First-principles data

| Compound | Symmetry | System | Functional | Remark | Result |
|---|---|---|---|---|---|
| La3TlC | Pm-3m | - | r2SCAN | - | shortest La–C distance 2.62 Å; shortest La–Tl distance 3.71 Å |
| Ni2PtZr | Cmcm, orthorhombic | - | r2SCAN | - | bare plasma frequency ωpl 2.46 eV; Fermi-surface rms average of vF 3.16 ×10⁵ m/s; product of resistivity and mean free path 35.0 ×10⁻¹⁶ Ω m²; ħω_p,min 2.11 eV; largest principal value of ωp 2.86 eV; product of bulk resistivity and mean free path (ρ0λ) along the optimal axis 20.5 ×10⁻¹⁶ Ω m² |
| BaYCo4O7 | Cmc21 | - | r2SCAN+U shifted to the HSE06 gap | - | refractive index for 589 nm light polarised parallel to the a-axis 2.21; refractive index for 589 nm light polarised parallel to the b-axis 2.24; nc(589 nm) 2.28 |
| Ba4Co4La2O15Sr2 | Cc, monoclinic | - | r2SCAN+U shifted to the HSE06 gap | - | refractive index n (λ → ∞) 2.04; electronic contribution to the dielectric constant 4.17; n(589 nm) 2.12; long-wavelength refractive-index anisotropy 0.049; 589 nm birefringence 0.061; Abbe number (νd) 17 |
| YRuPd2B | P4/mmm | 99Ru Mössbauer spectrum | r2SCAN | - | isomeric shift of ruthenium referred to Ru metal -0.44 mm/s; nuclear quadrupole coupling constant of ruthenium -0.37 mm/s; Vzz(Ru) -4.79 ×10²¹ V/m²; EFG asymmetry (Ru) 0.00 |
| AgGa2Y3 | P-3m1, trigonal | - | r2SCAN | - | real part of the relative permittivity at 633 nm 2.3; imaginary part of the relative permittivity at 633 nm 22 |
| S2Sb2Se | C2/m, monoclinic | - | r2SCAN+rVV10 | - | number of 5s electrons per antimony atom in filled states 1.9; occupied Sb 5s band centre relative to the VBM -8.47 eV; number of 5p electrons per antimony atom in filled states 2.5; number of 4p electrons per selenium atom in filled states 4.5; occupied Se 4p band centre relative to the VBM -2.66 eV; number of 3p electrons per sulfur atom in filled states 4.5 |
| PuRb2Te6U2 | C2/m, monoclinic | - | r2SCAN+rVV10 | - | shortest U–Te distance 3.11 Å; shortest Pu–Te distance 3.15 Å; shortest Rb–Te distance 3.63 Å |
| PaPd6Tl | P4/mmm, tetragonal | - | r2SCAN | - | absorption cross section per particle volume (C_abs/V) for a small sphere immersed in water, 400 to 700 nm 11 μm²/μm³; absorption cross section per particle volume (C_abs/V) for a small sphere immersed in water, 700 to 1350 nm 2.9 μm²/μm³ |
| copper(III) oxide | Fdd2, orthorhombic | - | HSE06 | - | calculated minimum direct energy gap 1.56 eV; calculated Eg (with SOC) 1.53 eV |
| MnPtZr2 | P4/mmm, tetragonal | - | r2SCAN | metallic, and in good metals electrons carry most of the heat | B/G 2.79; P-wave velocity VP 4.29 km s⁻¹; sound velocity vT (shear mode) 2.12 km s⁻¹; average sound velocity 2.38 km s⁻¹; Debye temperature TD 267 K; minimum lattice contribution to the thermal conductivity 0.68 W/(m K) |
| InSbZn | Pnma, orthorhombic | recoil-free γ-ray resonance absorption by antimony-121 | r2SCAN+rVV10 | - | Sb IS vs. InSb -0.28 mm/s; nuclear quadrupole coupling constant of antimony -1.80 mm/s; Vzz(Sb) 4.11 ×10²¹ V/m²; EFG asymmetry (Sb) 0.23 |
| Li2Sr8B20O36(B2O5)(OH)2 | P-1 | - | r2SCAN | - | effective mass of electrons at an angle of 7° to the crystallographic b axis 0.63 m_0; effective electron mass at 7° to the a direction 0.97 m_0; electron effective mass perpendicular to the ab plane 3.6 m_0 |
| SrYAlSe4 | P21/m | - | r2SCAN+rVV10 | - | me* at 2° from [10−1] 0.41 m_0; me* at 14° from [101] 0.57 m_0; electron m* (∥ b) 0.58 m_0 |
| Dy(IO3)3·2H2O | P-1 | - | r2SCAN+rVV10 | - | number of 2p electrons per oxygen atom in filled states 4.9; occupied O 2p band centre relative to the VBM -2.37 eV |
| Mg3Au4Al | P4/mmm | - | r2SCAN | - | DOS at the Fermi level 0.26 per eV per atom |